First-principles data

NiPtFe in I4mm; MACE-MPA-0 (machine-learned potential); elastic modulus C44: 111.3 GPa; Poisson's ratio (Voigt–Reuss–Hill average): 0.321; aggregate compressional wave velocity VP: 4.921 km/s; transverse elastic wave velocity in the polycrystal: 2.527 km/s; Debye temperature ΘD from the average sound velocity: 357.9 K
TaMoO4 in P-42_1m; GGA-PBEsol; elastic modulus C44: 112.5 GPa; Poisson's ratio (Voigt–Reuss–Hill average): 0.316; aggregate compressional wave velocity VP: 7.137 km/s; transverse elastic wave velocity in the polycrystal: 3.706 km/s; Debye temperature ΘD from the average sound velocity: 550.6 K
ordered Hf0.5Zr0.5GeO4 in I-4; PET-MAD-S 1.6 (machine-learned potential); elastic modulus C44: 79.67 GPa; Poisson's ratio (Voigt–Reuss–Hill average): 0.310; aggregate compressional wave velocity VP: 7.066 km/s; transverse elastic wave velocity in the polycrystal: 3.709 km/s; Debye temperature ΘD from the average sound velocity: 566.0 K
ScYN2 in P3m1; PET-OMat-S (machine-learned potential); elastic modulus C44: 125.7 GPa; Poisson's ratio (Voigt–Reuss–Hill average): 0.202; aggregate compressional wave velocity VP: 8.145 km/s; transverse elastic wave velocity in the polycrystal: 4.979 km/s; Debye temperature ΘD from the average sound velocity: 694.1 K
ordered TiS0.25Te1.75 in P3m1; rVV10; elastic modulus C44: 6.97 GPa; Poisson's ratio (Voigt–Reuss–Hill average): 0.316
VWTe4 in P-6m2; rVV10; elastic modulus C44: 14.06 GPa; maximum atom-resolved spin moment: 1.016 μB; Poisson's ratio (Voigt–Reuss–Hill average): 0.239
Sn8CSi in I-4; HSE06 hybrid DFT; elastic modulus C44: 45.87 GPa; Poisson's ratio (Voigt–Reuss–Hill average): 0.238; aggregate compressional wave velocity VP: 4.268 km/s; transverse elastic wave velocity in the polycrystal: 2.501 km/s; Debye temperature ΘD from the average sound velocity: 270.0 K
Ga7P5Sb2 in R3m; PET-OMat-S (machine-learned potential); elastic modulus C44: 32.66 GPa; Poisson's ratio (Voigt–Reuss–Hill average): 0.250; estimated Vickers hardness (empirical correlation): 5.582 GPa; aggregate compressional wave velocity VP: 4.955 km/s; transverse elastic wave velocity in the polycrystal: 2.862 km/s; Debye temperature ΘD from the average sound velocity: 331.2 K
Cd3Zn5S6Se2 in P3m1; Stillinger-Weber (force field); elastic modulus C44: 30.92 GPa; Poisson's ratio (Voigt–Reuss–Hill average): 0.303; aggregate compressional wave velocity VP: 5.144 km/s; transverse elastic wave velocity in the polycrystal: 2.733 km/s; Debye temperature ΘD from the average sound velocity: 323.3 K
NiZrHf2 in P4/mmm; SevenNet-0 (machine-learned potential); elastic modulus C44: 1.11 GPa; Poisson's ratio (Voigt–Reuss–Hill average): 0.476; aggregate compressional wave velocity VP: 3.182 km/s; transverse elastic wave velocity in the polycrystal: 0.678 km/s; Debye temperature ΘD from the average sound velocity: 85.74 K
ordered Ta0.5Nb0.5W0.5Mo0.5 in F-43m; r2SCAN meta-GGA; elastic modulus C44: 54.34 GPa; Poisson's ratio (Voigt–Reuss–Hill average): 0.364; aggregate compressional wave velocity VP: 4.969 km/s; transverse elastic wave velocity in the polycrystal: 2.297 km/s; Debye temperature ΘD from the average sound velocity: 300.9 K
AlCdPSe in R3m; PET-OMat-S (machine-learned potential); elastic modulus C44: 25.78 GPa; Poisson's ratio (Voigt–Reuss–Hill average): 0.293; aggregate compressional wave velocity VP: 4.853 km/s; transverse elastic wave velocity in the polycrystal: 2.626 km/s; Debye temperature ΘD from the average sound velocity: 300.1 K
BiZnAgO4 in I-4; MACE-MPA-0 (machine-learned potential) (remark: doubtful: it relaxed to a cell whose proportions differ from the given one's by over 8%); elastic modulus C44: 14.65 GPa; Poisson's ratio (Voigt–Reuss–Hill average): 0.372; aggregate compressional wave velocity VP: 2.977 km/s; transverse elastic wave velocity in the polycrystal: 1.342 km/s; Debye temperature ΘD from the average sound velocity: 173.2 K
SnAl2ZnN4 in I-42m; PET-MAD-S 1.6 (machine-learned potential); elastic modulus C44: 146.6 GPa; Poisson's ratio (Voigt–Reuss–Hill average): 0.262; aggregate compressional wave velocity VP: 7.755 km/s; transverse elastic wave velocity in the polycrystal: 4.403 km/s; Debye temperature ΘD from the average sound velocity: 639.4 K
LuLiS2 in P-3m1; SevenNet-0 (machine-learned potential); elastic modulus C44: 3.92 GPa; Poisson's ratio (Voigt–Reuss–Hill average): 0.368; aggregate compressional wave velocity VP: 3.509 km/s; transverse elastic wave velocity in the polycrystal: 1.604 km/s; Debye temperature ΘD from the average sound velocity: 198.4 K
AlGeSb in R-3m; PET-OMAD-S (machine-learned potential); elastic modulus C44: 22.82 GPa; Poisson's ratio (Voigt–Reuss–Hill average): 0.288; estimated Vickers hardness (empirical correlation): 3.728 GPa; aggregate compressional wave velocity VP: 4.323 km/s; transverse elastic wave velocity in the polycrystal: 2.358 km/s; Debye temperature ΘD from the average sound velocity: 259.1 K
Hf2ScMgN in P4/mmm; PET-MAD-S 1.6 (machine-learned potential); elastic modulus C44: 83.41 GPa; Poisson's ratio (Voigt–Reuss–Hill average): 0.251; aggregate compressional wave velocity VP: 4.960 km/s; transverse elastic wave velocity in the polycrystal: 2.859 km/s; Debye temperature ΘD from the average sound velocity: 362.4 K
Al2CuAuO4 in P-6m2; PET-MAD-S 1.6 (machine-learned potential); elastic modulus C44: 42.91 GPa; Poisson's ratio (Voigt–Reuss–Hill average): 0.296; aggregate compressional wave velocity VP: 6.217 km/s; transverse elastic wave velocity in the polycrystal: 3.349 km/s; Debye temperature ΘD from the average sound velocity: 507.2 K
RuCuP in F-43m; GGA-PBEsol; elastic modulus C44: 69.61 GPa; ħω_p (directional average): 6.583 eV; ρ × λ (directional average): 8.076 10⁻¹⁶ Ω m²; Poisson's ratio (Voigt–Reuss–Hill average): 0.356; aggregate compressional wave velocity VP: 6.087 km/s; transverse elastic wave velocity in the polycrystal: 2.878 km/s
BaLaSn2Ge2 in P-3m1; PET-OMat-S (machine-learned potential); elastic modulus C44: 30.72 GPa; Poisson's ratio (Voigt–Reuss–Hill average): 0.308; aggregate compressional wave velocity VP: 3.335 km/s; transverse elastic wave velocity in the polycrystal: 1.755 km/s; Debye temperature ΘD from the average sound velocity: 187.2 K
Zn2CuZr in F-43m; GGA-PBEsol; elastic modulus C44: 59.93 GPa; ħω_p (directional average): 5.242 eV; ρ × λ (directional average): 12.16 10⁻¹⁶ Ω m²; Poisson's ratio (Voigt–Reuss–Hill average): 0.348; aggregate compressional wave velocity VP: 4.809 km/s; transverse elastic wave velocity in the polycrystal: 2.321 km/s
V3Ta2HfC3 in P3m1; PET-OMat-S (machine-learned potential); elastic modulus C44: 61.82 GPa; Poisson's ratio (Voigt–Reuss–Hill average): 0.317; aggregate compressional wave velocity VP: 5.459 km/s; transverse elastic wave velocity in the polycrystal: 2.827 km/s; Debye temperature ΘD from the average sound velocity: 402.7 K
Zn2Ge in Fm-3m; GGA-PBEsol; elastic modulus C44: 19.90 GPa; Poisson's ratio (Voigt–Reuss–Hill average): 0.403; aggregate compressional wave velocity VP: 3.778 km/s; transverse elastic wave velocity in the polycrystal: 1.524 km/s; Debye temperature ΘD from the average sound velocity: 198.0 K
ordered Hf0.5Zr1.5CAs in P3m1; MACE-MPA-0 (machine-learned potential); elastic modulus C44: 102.7 GPa; Poisson's ratio (Voigt–Reuss–Hill average): 0.259; aggregate compressional wave velocity VP: 5.583 km/s; transverse elastic wave velocity in the polycrystal: 3.184 km/s; Debye temperature ΘD from the average sound velocity: 415.1 K